Task: estimate the r2SCAN+rVV10 result for the (110) surface of AgGe2AsP2 (Cmc21).
Answer: VBM depth below vacuum 5.2 eV

Task: estimate the r2SCAN+rVV10 result for In3 S4 (111) (Fd-3m).
Answer: VBM depth below vacuum 5.5 eV

Q: What does r2SCAN+U give for Cr1 Nb1 O4 (110) (C2/m)?
A: The VBM depth below vacuum is 6.3 eV.

Task: estimate the r²SCAN result for the (001) surface of Te2Se (P21212).
Answer: VBM depth below vacuum 5.4 eV

Q: What does r²SCAN give for the (021) surface of LiAl(CN2)2 (Pbcn)?
A: The VBM depth below vacuum is 6.4 eV.

Q: What does r²SCAN give for Cl1 F5 Sr1 (001) (P-1)?
A: The VBM depth below vacuum is 8.4 eV.

Q: What does r2SCAN+rVV10 give for Hf1 Se4 Sn2 (110) (Pbam)?
A: The VBM depth below vacuum is 4.8 eV.

Q: What does r²SCAN give for chalcopyrite BeSiAs2 (110)?
A: The VBM depth below vacuum is 5.5 eV.